Computed values

| Compound | Space group | Functional | Calculated Eg (mTASK) [eV] |
|---|---|---|---|
| Rb3Cu2Ge2Cl13 | Pmm2 | mTASK | 0.26 |